Al₂In₂SeS₅ [C2] | r2SCAN (remark: doubtful: it includes the strain energy of another functional's geometry) | mixing energy relative to InAlS₃ and InAlSe₃ in the R32 structure 13.96 meV per atom